Calculated properties

According to r2SCAN, the complex formed by a Lu-on-Hf substitution and Cu at an interstitial site in baddeleyite-type hafnium oxide (charge +2, atom: Lu with 7 O at 2.14 to 2.31 Å, part of the defect) has a Bader charge of Lu (ground state) of 2.22 e.